Calculated properties

r²SCAN+rVV10 run on MgHg3Te4 (I-42m), (001) surface finished: surface energy = 0.2 J/m2
r2SCAN run on rhombohedral ordered CdTe₀.₅Se₀.₅ (R3m), (112̄0) slab finished: surface energy = 0.3 J/m2
r2SCAN run on orthorhombic RbGaC₉Te₂ (Fmmm), (001) slab finished: surface energy = 0.0 J/m2
r2SCAN run on cubic ordered Hf₀.₂₅Ti₀.₇₅Ru (Im3̄m), (100) slab finished: surface energy = 2.8 J/m2